Y2Ge2O7 (P43212)
functional: HSEsol
calculated bandgap: 5.91 eV